Calculated properties

wurtzite GaN with Be on 18.8% of the cation sites and compensating vacancies on 6.25% of the N sites, zero pressure, one Ga39Be9N45 SQS by r2SCAN meta-GGA (remark: the same calculation in r2SCAN+rVV10 missed its lab check) -> electronic dielectric constant in the basal plane 5.23, high-frequency dielectric constant parallel to the c axis 5.36
wz-AlN with a cation-site B concentration of 8.33%, film orientation (0001), -3% biaxial strain, Al44B4N48 simulation cell, one quasi-random structure by r2SCAN+rVV10 (remark: this method missed its lab check) -> electronic dielectric constant in the basal plane 4.19, high-frequency dielectric constant parallel to the c axis 4.48
wz-AlN with a cation-site In concentration of 16.7%, film orientation (0001), +1% biaxial strain, Al40In8N48 simulation cell, one quasi-random structure by DFT (PBEsol) (remark: the same calculation in r2SCAN+rVV10 missed its lab check) -> electronic dielectric constant in the basal plane 5.03, high-frequency dielectric constant parallel to the c axis 5.25
wurtzite-phase AlN in which 2.08% vacancies on the cation sublattice are compensated by 2.08% vacancies on the nitrogen sublattice, Al47N47 cell at its equilibrium lattice parameters by r2SCAN+rVV10 (remark: this method missed its lab check) -> electronic dielectric constant in the basal plane 4.28, high-frequency dielectric constant parallel to the c axis 4.41
wz-GaN:Be,Hf with 25% Be and 25% Hf as percentages of all cation sites, zero pressure, one Ga24Be12Hf12N48 SQS by DFT (PBEsol) (remark: the same calculation in r2SCAN+rVV10 missed its lab check) -> electronic dielectric constant in the basal plane 6.42, high-frequency dielectric constant parallel to the c axis 6.67
wz-Al0.75Sc0.25N with a cation-site Y concentration of 16.7%, zero pressure, one Al28Sc12Y8N48 SQS by DFT (PBEsol) (remark: the same calculation in r2SCAN+rVV10 missed its lab check) -> electronic dielectric constant in the basal plane 5.72, high-frequency dielectric constant parallel to the c axis 5.97
wurtzite Al0.83Sc0.17N with Lu on 8.33% of the cation sites, stress-free, one quasi-random Al36Sc8Lu4N48 cell by r2SCAN meta-GGA (remark: the same calculation in r2SCAN+rVV10 missed its lab check) -> electronic dielectric constant in the basal plane 4.79, high-frequency dielectric constant parallel to the c axis 5.00
wz-Al0.75Sc0.25N with a cation-site Y concentration of 16.7%, film orientation (0001), +2% biaxial strain, Al28Sc12Y8N48 simulation cell, one quasi-random structure by r2SCAN meta-GGA (remark: the same calculation in r2SCAN+rVV10 missed its lab check) -> electronic dielectric constant in the basal plane 5.25, high-frequency dielectric constant parallel to the c axis 5.46
Zr-doped wurtzite AlN with Zr on 6.25% of cation sites and charge-compensating vacancies on 2.08% of cation sites, film orientation (0001), -2% biaxial strain, Al44Zr3N48 simulation cell, one quasi-random structure by DFT (PBEsol) (remark: the same calculation in r2SCAN+rVV10 missed its lab check) -> electronic dielectric constant in the basal plane 4.80, high-frequency dielectric constant parallel to the c axis 5.09
wurtzite AlN with Zn on 12.5% of the cation sites and compensating vacancies on 4.17% of the N sites, zero pressure, one Al42Zn6N46 SQS by r2SCAN meta-GGA (remark: the same calculation in r2SCAN+rVV10 missed its lab check) -> electronic dielectric constant in the basal plane 4.44, high-frequency dielectric constant parallel to the c axis 4.69
wz-GaN with a cation-site La concentration of 33.3%, film orientation (0001), -1% biaxial strain, Ga32La16N48 simulation cell, one quasi-random structure by r2SCAN+rVV10 (remark: this method missed its lab check) -> electronic dielectric constant in the basal plane 6.87, high-frequency dielectric constant parallel to the c axis 6.92
Y-doped wurtzite ZnO with Y on 8.33% of cation sites and charge-compensating vacancies on 4.17% of cation sites, zero pressure, one Zn42Y4O48 SQS by r2SCAN+rVV10 (remark: this method missed its lab check; the cell is held, and may deform if free) -> electronic dielectric constant in the basal plane 4.24, high-frequency dielectric constant parallel to the c axis 4.30